Calculated properties

Q: What does CCSD(T) with measured sublimation enthalpies give for the reaction MoO2Cl2(g) + H2(g) → Mo(s) + O2(g) + 2 HCl(g)?
A: The reaction enthalpy at 298 K is 4.40 eV.

Q: What does LC-ωPBE-D3(BJ)/SMD//B3LYP-D4 give for the aqueous cleavage of the Ga-O bond of [Ga(OH)3-OSi(OH)3]⁻ (a cluster model of a silicate of Ga) by F⁻ (with 3 extra explicit water molecules and 1 M etchant, route where the new group first attaches to the metal) (remark: this method missed its lab check; continuum solvation is poor at so high a charge; includes the metal's uptake of water; the metal may hold too few waters; forms with a further bridge, which can be much lower, were left out)?
A: The Gibbs energy of the reactant complex relative to the separated reactants (25 °C) is 25.3 kJ/mol, the Gibbs energy of the first transition state relative to the separated reactants (Ga-F forms, 25 °C) is 45.2 kJ/mol, the Gibbs energy of the intermediate relative to the separated reactants (with the bond whole and a new group other than water on the metal, 25 °C) is 45.1 kJ/mol, the Gibbs energy of the second transition state relative to the separated reactants (Ga-O breaks, 25 °C) is 67.6 kJ/mol and the Gibbs energy of the product complex relative to the separated reactants (25 °C) is 56.3 kJ/mol.

Q: What does r2SCAN meta-GGA give for a Ga atom (bonded to 4 O; 3.78 Å from the defect) at an O vacancy holding two H (charge 0; as two H on metals; the missing O was bonded to 2 Ga and 1 Zn; nearest metals Ga at 1.7 Å, Ga at 1.9 Å, Zn at 2.0 Å, Zn at 3.8 Å and In at 3.9 Å) in amorphous-phase InGaZnO4 (remark: not checked against measurements; a learned potential made the glass; with the core hole its sign may differ)?
A: The initial-state Ga 1s binding-energy shift (relative to its element's mean in the defect-free film) is 0.31 eV and the initial-state Ga 1s binding-energy shift (relative to the same atom without the defect) is -0.04 eV.

Task: estimate the RPBE//rev-vdW-DF2 result for SiBr3N(CH3)2 adsorbed on Si-terminated tetragonal WSi2(112) (remark: the same calculation in rev-vdW-DF2 missed its lab check).
Answer: adsorption energy (negative if bound) 0.41 eV and formation energy (against CH4(g), NH3(g), SiH4(g), HBr(g) and H2(g)) 0.33 eV

Q: What does r2SCAN+rVV10 give for Mg/Ta co-substituted anatase TiO2 with 2 Mg and 4 Ta on the Ti sublattice per 12 f.u. (relaxed to zero stress, lowest-energy configuration sampled) (remark: this method missed its lab check; these methods wrongly put other TiO2 phases below rutile)?
A: The energy relative to the rutile phase is 19.4 meV per formula unit.

Task: estimate the harmonic transition-state theory on RPBE//rev-vdW-DF2 result for CCHCHCC(CHC)CHO* → CCHCCHO* + CCHCHC* on Ru(10-15).
Answer: log10 of the forward rate constant in s⁻¹ (200 °C) 7.9, log10 of the forward rate constant in s⁻¹ (300 °C) 8.8, log10 of the forward rate constant in s⁻¹ (400 °C) 9.5 and log10 of the backward rate constant in s⁻¹ (300 °C, per site at unit coverages) 1.4

Task: estimate the r2SCAN-D4//ωB97X-D3(BJ) result for the gas-phase dissociation VOF → VF + O (remark: not checked against measurements).
Answer: bond dissociation energy at 0 K 6.45 eV

Task: estimate the rev-vdW-DF2 result for Si2H6 on the (111) surface of iridium precovered with 11.6 fluorine atoms per nm² (periodic surface cell of 1.03 square nanometres) (remark: a pose with a barely broken bond is lower; an adsorbate has partly split; an adsorbed state may be short-lived; it may split as it lands).
Answer: shortest bond from adsorbate Si to surface Ir 2.42 Å, shortest bond from adsorbate H to surface Ir 1.64 Å, longest Si-H bond length within the adsorbate 1.82 Å and Si-Si bond length within the adsorbate 2.73 Å